DFT results

HSE06 ΔSCF on r2SCAN+rVV10 geometries gives a Sb atom (in C10H28GeO2SbSi2; bonded to 2 Si and Ge) of the adsorbed product of the step O-Ge(OEt)3* + Sb(SiMe3)3 → O-Ge(OEt)2(Sb(SiMe3)2)* + SiMe3(OEt) (earlier: Ge(OEt)4 binds at O-H and loses OEt as EtOH) on (101)-oriented α-cristobalite SiO₂ with a single-silanol surface concentration of 4.9 × 10¹⁴ cm⁻² (0.61 nm⁻² coverage) (remark: not checked against measurements; the product may have lower forms; less sure, as electrons probably drifted into a level that the hole pulls down) a core-level Sb 3d5/2 binding-energy shift (relative to Sb bonded to 3 Si in gaseous Sb(SiMe3)3) of 1.08 eV.